Calculated properties

MoBi15As8S12 [#156] | r2SCAN+rVV10 | E_form -0.20 eV/atom
Ta3Sc6C6S2Br [#194] | r2SCAN meta-GGA | E_form -1.23 eV/atom
Co2MgTh [#51] | r2SCAN meta-GGA | E_form -0.02 eV/atom
Tl2Zr [#123] | r2SCAN meta-GGA | E_form 0.00 eV/atom
Pt4Ni7Te [#71] | r2SCAN meta-GGA | E_form -0.08 eV/atom
CuCo2Te [#164] | r2SCAN meta-GGA | E_form 0.09 eV/atom
Ba3SnTe4 [R3m] | HSE06 hybrid DFT | E_form -1.60 eV/atom
EuGe16Te31 [#1] | HSEsol | E_form -0.08 eV/atom
Au6NiLi [#47] | r2SCAN meta-GGA | E_form -0.12 eV/atom
In4Hf9N6 [P-3m1] | r2SCAN meta-GGA | E_form -1.29 eV/atom
Sn3MgO7 [#9] | HSEsol | E_form -1.93 eV/atom
UNa8O6 [#148] | r2SCAN meta-GGA | E_form -1.87 eV/atom
CoSbAs [#14] | r2SCAN+rVV10 | E_form -0.24 eV/atom
Ti19N20 [#2] | r2SCAN meta-GGA | E_form -1.92 eV/atom
CsBa7Bi3Se3 [R3] | r2SCAN+rVV10 | E_form -1.59 eV/atom
K2LiV5O14·5H2O [#2] | r2SCAN meta-GGA | E_form -1.93 eV/atom